Simulation summary

crystal & system & functional & remark & result \\
\hline
Pt at the Σ13 (431)[-111] symmetric tilt grain boundary in bcc Mo & substituting on the most open Mo site, one solute atom per 1.01 nm² & r²SCAN & this method missed its lab check & E$_{seg}$ vs. substitutional solute in bulk Mo (E$_{seg}$ < 0: segregation favored) -0.53 eV \\
Ga impurity at the coincidence interface of (110)-oriented Mo and (0001)-oriented Ru & one solute atom per 1.05 nm², matched at 15:16 surface cells, rotated by 24.7°, Ru strained by 3% and 0.9% & PBEsol & not checked against measurements; an idealized interface, with no sites tried inside the Ru & E$_{seg}$ at the most favorable segregation site, relative to a substitutional site in bulk Mo (negative if bound) -0.43 eV \\